Computed values

| Formula | Space group | Functional | Electron band mass [m_0] |
|---|---|---|---|
| CsGa3S5 | P21/c, #14 | r2SCAN+rVV10 | 0.41 |
| Rb2K3S3 | I4/m, #87 | r2SCAN+rVV10 | 0.76 |